DFT results

hexagonal La2O3 (P-3m1), pair made of a lanthanum vacancy and a hafnium substitutional on lanthanum (VLa–HfLa), charge -1, spin 1/2, about C1 symmetry, nucleus: La with 8 O at 2.38 to 2.89 Å, 2.79 Å from the atom with the most spin by DFT-HSE06 (remark: this charge is never the stable one; not fully relaxed; the isotropic part lacks core polarization) => ¹³⁹La Fermi contact hyperfine coupling -18.2 MHz, lanthanum-139 axial hyperfine parameter b (with A∥ = a + 2b) -1.29 MHz